{"formula": "RhNi2Pt2", "sg": "C2/m", "xc": "DFT (LDA)", "theoretical electronic band gap [eV]": 0.00}
{"formula": "GaBi3Se2Te4", "sg": "Imm2", "xc": "DFT-PBEsol", "atomic volume [Å³ per atom]": 29.0}